| Formula | System | Method | Remark | Gallium-71 quadrupolar coupling C_Q [MHz] | η<sub>Q</sub> |
|---|---|---|---|---|---|
| InGaZnO<sub>4</sub> in the amorphous phase | Ga atom (bonded to 6 O; 3.98 Å from the defect) at an O vacancy (charge +2; the missing O was bonded to 3 In and 1 Ga; nearest metals In at 2.1 Å, Ga at 2.3 Å, In at 2.5 Å, In at 3.0 Å and Ga at 3.3 Å) | r²SCAN | such values missed their lab check; a learned potential made the glass; includes a lasting rearrangement of the glass | 14.8 | 0.35 |